Calculated properties

We ran r²SCAN+rVV10 on arsenic dioxide (Pnma, #62) and found that its rms displacement along one axis at 0 K (As) is 0.040 Å and its rms displacement along one axis at 0 K (O) is 0.062 Å.
We ran r²SCAN+U on V₂SiO₄ (Pnma, #62) and found that its rms displacement along one axis at 0 K (V) is 0.040 Å, its rms displacement along one axis at 0 K (Si) is 0.040 Å and its rms displacement along one axis at 0 K (O) is 0.052 Å.
We ran r²SCAN+rVV10 on chromium thiophosphate (C2/m, #12) and found that its rms displacement along one axis at 0 K (Cr) is 0.044 Å, its rms displacement along one axis at 0 K (P) is 0.047 Å and its rms displacement along one axis at 0 K (S) is 0.053 Å.
When SrH₄P₂O₆ (P1̄, #2) is calculated with r²SCAN+rVV10, the rms displacement along one axis at 0 K (Sr) is 0.042 Å, the rms displacement along one axis at 0 K (H) is 0.133 Å, the rms displacement along one axis at 0 K (P) is 0.049 Å and the rms displacement along one axis at 0 K (O) is 0.068 Å.
We ran r²SCAN on beta-pentalithium aluminate and found that its rms displacement along one axis at 0 K (Li) is 0.080 Å, its rms displacement along one axis at 0 K (Al) is 0.044 Å and its rms displacement along one axis at 0 K (O) is 0.056 Å.
When KCuHfS3 (Cmcm) is calculated with r²SCAN, the rms displacement along one axis at 0 K (K) is 0.066 Å, the rms displacement along one axis at 0 K (Cu) is 0.050 Å, the rms displacement along one axis at 0 K (Hf) is 0.034 Å and the rms displacement along one axis at 0 K (S) is 0.050 Å.
When M-type gadolinium tantalate is calculated with r²SCAN, the rms displacement along one axis at 0 K (Gd) is 0.030 Å, the rms displacement along one axis at 0 K (Ta) is 0.027 Å and the rms displacement along one axis at 0 K (O) is 0.055 Å.
When SrV₄O₁₀ (P1̄, #2) is calculated with r²SCAN+U, the rms displacement along one axis at 0 K (Sr) is 0.043 Å, the rms displacement along one axis at 0 K (V) is 0.038 Å and the rms displacement along one axis at 0 K (O) is 0.059 Å.
We ran r²SCAN on Co₄Ni (I4/m, #87) and found that its rms displacement along one axis at 0 K (Co) is 0.040 Å and its rms displacement along one axis at 0 K (Ni) is 0.040 Å.
We ran r²SCAN on Ca3AlP3 (Cmce) and found that its rms displacement along one axis at 0 K (Ca) is 0.054 Å, its rms displacement along one axis at 0 K (Al) is 0.051 Å and its rms displacement along one axis at 0 K (P) is 0.054 Å.
We ran r²SCAN+U on Zn₂FeAl₃O₈ (R3̄m, #166) and found that its rms displacement along one axis at 0 K (Zn) is 0.039 Å, its rms displacement along one axis at 0 K (Fe) is 0.037 Å, its rms displacement along one axis at 0 K (Al) is 0.042 Å and its rms displacement along one axis at 0 K (O) is 0.049 Å.
We ran r²SCAN+rVV10 on KErTe₂ (R3̄m, #166) and found that its rms displacement along one axis at 0 K (K) is 0.063 Å, its rms displacement along one axis at 0 K (Er) is 0.037 Å and its rms displacement along one axis at 0 K (Te) is 0.040 Å.
When PaTiI₆ (P3̄1m, #162) is calculated with r²SCAN+U+rVV10, the rms displacement along one axis at 0 K (Pa) is 0.037 Å, the rms displacement along one axis at 0 K (Ti) is 0.053 Å and the rms displacement along one axis at 0 K (I) is 0.049 Å.
We ran r²SCAN on Li₄MoO₅ (P1̄, #2) and found that its rms displacement along one axis at 0 K (Li) is 0.089 Å, its rms displacement along one axis at 0 K (Mo) is 0.034 Å and its rms displacement along one axis at 0 K (O) is 0.055 Å.
We ran r²SCAN on scandium digermanide (Cmcm, #63) and found that its rms displacement along one axis at 0 K (Sc) is 0.044 Å and its rms displacement along one axis at 0 K (Ge) is 0.043 Å.
When ordered ZnTe₀.₂₅Se₀.₇₅ (R3m, #160) is calculated with r²SCAN+rVV10, the rms displacement along one axis at 0 K (Zn) is 0.049 Å, the rms displacement along one axis at 0 K (Te) is 0.039 Å and the rms displacement along one axis at 0 K (Se) is 0.042 Å.